Computed values

tetragonal La$_{10}$Ag$_{8}$ZnCu [I4/mmm] by r²SCAN+D3(BJ) (remark: doubtful: it includes the strain energy of another functional's geometry) → formation energy referenced to the P4/mmm phases of La$_{5}$Ag$_{4}$Cu and La$_{5}$Ag$_{4}$Zn 3.125 meV atom⁻¹